First-principles data

Crystal & Case & Method & Remark & Standard Gibbs free energy change at 25 °C [kJ/mol] \\
\hline
aqueous conversion of [Ni(C2H5O7P2)(H2O)4]⁻ (octahedral, triplet, ligand bound by 2 phosphoryl O, protonated at alcohol O and phosphoryl O) to [Ni(C2H5O7P2)(H2O)3]⁻ (octahedral, triplet, ligand bound by 3 phosphoryl O, protonated at alcohol O and phosphoryl O) & balanced by liquid water; ligand, in any protonation state: 1-hydroxyethane-1,1-diphosphonate & PBE0-D3(BJ)/SMD//B3LYP-D4 with no outer waters & not checked against measurements & 5.9 \\
the aqueous conversion of [In(C3H3NS)(H2O)5]³⁺ (octahedral, singlet, ligand bound by 1 ring N) to [In(C3H3NS)(H2O)6]³⁺ (pentagonal bipyramidal, singlet, ligand bound by 1 ring N) & balanced by liquid water; ligand, in any protonation state: thiazole & ωB97M-V/SMD//B3LYP-D4 with no outer waters & not checked against measurements & 15.9 \\
the aqueous conversion of [Ni(C2F3O2)(H2O)5]⁺ (octahedral, triplet, ligand bound by 1 carboxyl O) to [Ni(C2F3O2)(H2O)4]⁺ (octahedral, triplet, ligand bound by 2 carboxyl O) & balanced by liquid water; ligand, in any protonation state: trifluoroacetate & ωB97M-V/SMD//B3LYP-D4 with no outer waters & not checked against measurements & 19.7 \\
aqueous conversion of [Ru(CH3N5)2(OH)2(H2O)2]⁺ (octahedral, doublet, ligand bound by 2 ring N, protonated at ring N ×2) to [Ru(CH2N5)(CH3N5)(OH)(H2O)3]⁺ (octahedral, doublet, ligand bound by 2 ring N, protonated at ring N) & balanced by liquid water; ligand, in any protonation state: 5-aminotetrazolate & LC-ωPBE-D3(BJ)/SMD//B3LYP-D4 with no outer waters & not checked against measurements & 20.9 \\
aqueous conversion of [Co(C6H4O2)(OH)(H2O)]⁻ (distorted tetrahedral, quartet, ligand bound by 2 phenolic O) to [Co(C6H4O2)(OH)(H2O)2]⁻ (trigonal bipyramidal, quartet, ligand bound by 2 phenolic O) & balanced by liquid water; ligand, in any protonation state: catecholate & PBE0-D3(BJ)/SMD//B3LYP-D4 with no outer waters & not checked against measurements & 23.7 \\
the aqueous conversion of [Ce(NH3)(H2O)8]⁴⁺ (tricapped trigonal prismatic, singlet) to [Ce(NH3)(H2O)7]⁴⁺ (square antiprismatic, singlet) & balanced by liquid water & ωB97M-V/SMD//B3LYP-D4 with 12 explicit outer waters and a learned potential's vibrations & not checked against measurements; unsure by about 10 kJ/mol & 5.0 \\
aqueous conversion of [RuF4(OH)(H2O)]²⁻ (octahedral, doublet) to [RuF4(OH)]²⁻ (square pyramidal, quartet) & balanced by liquid water & PBE0-D3(BJ)/SMD//B3LYP-D4 with no outer waters & not checked against measurements & 30.8 \\
aqueous conversion of [Bi(C2H3O2)(H2O)6]²⁺ (dodecahedral, singlet, ligand bound by 2 carboxyl O) to [Bi(C2H3O2)(H2O)5]²⁺ (capped trigonal prismatic, singlet, ligand bound by 2 carboxyl O) & balanced by liquid water; ligand, in any protonation state: acetate & r²SCAN-D4/SMD//B3LYP-D4 with no outer waters & not checked against measurements & 3.6 \\
aqueous conversion of [Zn(CH4N2S)(H2O)5]²⁺ (octahedral, singlet, ligand bound by 1 S) to [Zn(CH4N2S)(H2O)4]²⁺ (trigonal bipyramidal, singlet, ligand bound by 1 S) & balanced by liquid water; ligand, in any protonation state: thiourea & ωB97M-V/SMD//B3LYP-D4 with no outer waters & not checked against measurements & 1.1 \\
aqueous conversion of [In(C2HO4)(H2O)6]²⁺ (pentagonal bipyramidal, singlet, ligand bound by 1 carboxyl O, protonated at carboxyl O) to [In(C2HO4)(H2O)5]²⁺ (octahedral, singlet, ligand bound by 1 carboxyl O, protonated at carboxyl O) & balanced by liquid water; ligand, in any protonation state: oxalate & ωB97M-V/SMD//B3LYP-D4 with no outer waters & not checked against measurements & -17.6 \\
aqueous conversion of [TiO(C2H2O4)(H2O)4]²⁺ (distorted octahedral, singlet, ligand bound by 1 carboxyl O, protonated at carboxyl O ×2) to [Ti(C2HO4)(OH)(H2O)3]²⁺ (octahedral, singlet, ligand bound by 2 carboxyl O, protonated at carboxyl O) & balanced by liquid water; ligand, in any protonation state: oxalate & LC-ωPBE-D3(BJ)/SMD//B3LYP-D4 with no outer waters & not checked against measurements & 11.2 \\
aqueous conversion of [Fe(H2P2O7)(H2O)4]⁺ (octahedral, sextet, ligand bound by 2 phosphoryl O, protonated at phosphoryl O ×2) to [Fe(H2P2O7)(H2O)5]⁺ (octahedral, sextet, ligand bound by 1 phosphoryl O, protonated at phosphoryl O ×2) & balanced by liquid water; ligand, in any protonation state: pyrophosphate & PBE0-D3(BJ)/SMD//B3LYP-D4 with no outer waters & not checked against measurements & 6.8 \\
aqueous conversion of [Fe(NH3)(OH)(H2O)3]⁺ (trigonal bipyramidal, quintet) to [Fe(NH3)(OH)(H2O)4]⁺ (octahedral, quintet) & balanced by liquid water & r²SCAN-D4/SMD//B3LYP-D4 with no outer waters & not checked against measurements & 3.0 \\
the aqueous conversion of [MoF(OH)4(H2O)]⁻ (octahedral, triplet) to [MoF(OH)4]⁻ (trigonal bipyramidal, triplet) & balanced by liquid water & ωB97M-V/SMD//B3LYP-D4 with 12 explicit outer waters and a learned potential's vibrations & not checked against measurements; unsure by about 10 kJ/mol & 10.0 \\
aqueous conversion of [Mn(HO2)2(H2O)4]⁺ (octahedral, quintet, ligand bound by 2 O, protonated at O ×2) to [Mn(HO2)2(H2O)3]⁺ (square pyramidal, quintet, ligand bound by 2 O, protonated at O ×2) & balanced by liquid water; ligand, in any protonation state: peroxide & r²SCAN-D4/SMD//B3LYP-D4 with no outer waters & not checked against measurements & 14.8 \\
aqueous conversion of [Zr(CH3O3S)(OH)3(H2O)2] (distorted octahedral, singlet, ligand bound by 1 sulfuryl O) to [Zr(CH3O3S)(OH)3(H2O)] (trigonal bipyramidal, singlet, ligand bound by 1 sulfuryl O) & balanced by liquid water; ligand, in any protonation state: methanesulfonate & LC-ωPBE-D3(BJ)/SMD//B3LYP-D4 with no outer waters & not checked against measurements & 18.4 \\
aqueous conversion of [Pb(H3SiO4)(H2O)3]⁺ (distorted seesaw, singlet, ligand bound by 1 O, protonated at O ×3) to [Pb(H3SiO4)(H2O)2]⁺ (trigonal pyramidal, singlet, ligand bound by 1 O, protonated at O ×3) & balanced by liquid water; ligand, in any protonation state: silicate & PBE0-D3(BJ)/SMD//B3LYP-D4 with no outer waters & not checked against measurements & -4.7 \\
the aqueous conversion of [Ce(HSO4)(H2O)7]²⁺ (square antiprismatic, doublet, ligand bound by 1 sulfuryl O, protonated at sulfuryl O) to [Ce(HSO4)(H2O)8]²⁺ (tricapped trigonal prismatic, doublet, ligand bound by 1 sulfuryl O, protonated at sulfuryl O) & balanced by liquid water; ligand, in any protonation state: sulfate & ωB97M-V/SMD//B3LYP-D4 with no outer waters & not checked against measurements & 0.5 \\
aqueous conversion of [Cu(C4H3O6)(H2O)3]⁻ (square pyramidal, doublet, ligand bound by 1 alcohol O and 1 carboxyl O, protonated at alcohol O) to [Cu(C4H3O6)(H2O)2]⁻ (square planar, doublet, ligand bound by 1 alcohol O and 1 carboxyl O, protonated at alcohol O) & balanced by liquid water; ligand, in any protonation state: L-tartrate & ωB97M-V/SMD//B3LYP-D4 with no outer waters & not checked against measurements & -1.5 \\
aqueous conversion of [TiOF(H2O)4]⁺ (octahedral, singlet) to [TiF(OH)2(H2O)3]⁺ (octahedral, singlet) & balanced by liquid water & ωB97M-V/SMD//B3LYP-D4 with 12 explicit outer waters and a learned potential's vibrations & not checked against measurements; unsure by about 10 kJ/mol & 19.0 \\
aqueous conversion of [Cu(C2F3O2)(H2O)5]⁺ (octahedral, doublet, ligand bound by 1 carboxyl O) to [Cu(C2F3O2)(H2O)3]⁺ (square planar, doublet, ligand bound by 1 carboxyl O) & balanced by liquid water; ligand, in any protonation state: trifluoroacetate & r²SCAN-D4/SMD//B3LYP-D4 with no outer waters & not checked against measurements & 21.2 \\
the aqueous conversion of [CrO2Cl2(H2O)2] (distorted octahedral, singlet) to [CrO2Cl2(H2O)] (trigonal bipyramidal, singlet) & balanced by liquid water & ωB97M-V/SMD//B3LYP-D4 with no outer waters & not checked against measurements & -3.3 \\
aqueous conversion of [Bi(CH3N5)(OH)(H2O)5]²⁺ (distorted pentagonal bipyramidal, singlet, ligand bound by 1 ring N, protonated at ring N) to [Bi(CH3N5)(OH)(H2O)4]²⁺ (pentagonal pyramidal, singlet, ligand bound by 1 ring N, protonated at ring N) & balanced by liquid water; ligand, in any protonation state: 5-aminotetrazolate & r²SCAN-D4/SMD//B3LYP-D4 with no outer waters & not checked against measurements & -0.4 \\
the aqueous conversion of [Ti(HCO3)(OH)3(H2O)2] (octahedral, singlet, ligand bound by 1 O, protonated at O) to [Ti(CO3)(OH)2(H2O)2] (octahedral, singlet, ligand bound by 2 O) & balanced by liquid water; ligand, in any protonation state: carbonate & ωB97M-V/SMD//B3LYP-D4 with 12 explicit outer waters and a learned potential's vibrations & not checked against measurements; unsure by about 10 kJ/mol & 9.0 \\
aqueous conversion of [MoO2(C3H3O4)2(H2O)] (distorted octahedral, singlet, ligand bound by 3 carboxyl O, protonated at carboxyl O ×2) to [MoO2(C3H3O4)(C3H4O4)(OH)] (octahedral, singlet, ligand bound by 3 carboxyl O, protonated at carboxyl O ×3) & balanced by liquid water; ligand, in any protonation state: malonate & ωB97M-V/SMD//B3LYP-D4 with no outer waters & not checked against measurements & -3.2 \\
the aqueous conversion of [Cu(C6H12NO4)(H2O)] (roughly tetrahedral, singlet, ligand bound by 1 alcohol OH, 1 amine N and 1 carboxyl O, protonated at alcohol O and coordinated alcohol O) to [Cu(C6H12NO4)] (seesaw, singlet, ligand bound by 2 alcohol OH, 1 amine N and 1 carboxyl O, protonated at coordinated alcohol O ×2) & balanced by liquid water; ligand, in any protonation state: bicinate & r²SCAN-D4/SMD//B3LYP-D4 with no outer waters & not checked against measurements & 24.2 \\
the aqueous conversion of [In(C2HO4)(H2O)6]²⁺ (pentagonal bipyramidal, singlet, ligand bound by 1 carboxyl O, protonated at carboxyl O) to [In(C2HO4)(H2O)4]²⁺ (octahedral, singlet, ligand bound by 2 carboxyl O, protonated at carboxyl O) & balanced by liquid water; ligand, in any protonation state: oxalate & r²SCAN-D4/SMD//B3LYP-D4 with no outer waters & not checked against measurements & -10.8 \\
aqueous conversion of [Hg(NH3)2(H2O)3]²⁺ (trigonal bipyramidal, singlet) to [Hg(NH3)2(H2O)2]²⁺ (seesaw, singlet) & balanced by liquid water & r²SCAN-D4/SMD//B3LYP-D4 with no outer waters & not checked against measurements & -5.0 \\
aqueous conversion of [TiOCl(H2O)4]⁺ (distorted octahedral, singlet) to [TiOCl(H2O)3]⁺ (trigonal bipyramidal, singlet) & balanced by liquid water & LC-ωPBE-D3(BJ)/SMD//B3LYP-D4 with no outer waters & not checked against measurements & 12.8 \\
the aqueous conversion of [Ba(NH3)(H2O)8]²⁺ (capped square antiprismatic, singlet) to [Ba(NH3)(H2O)7]²⁺ (dodecahedral, singlet) & balanced by liquid water & ωB97M-V/SMD//B3LYP-D4 with 12 explicit outer waters and a learned potential's vibrations & not checked against measurements; unsure by about 10 kJ/mol & 3.0 \\
the aqueous conversion of [NiF4(H2O)2]²⁻ (distorted octahedral, triplet) to [NiF4]²⁻ (tetrahedral, triplet) & balanced by liquid water & r²SCAN-D4/SMD//B3LYP-D4 with no outer waters & not checked against measurements; a species may have a lower form & 19.9 \\
the aqueous conversion of [SiF4(H2O)2] (octahedral, singlet) to [SiF4(H2O)] (trigonal bipyramidal, singlet) & balanced by liquid water & r²SCAN-D4/SMD//B3LYP-D4 with no outer waters & not checked against measurements & 9.9 \\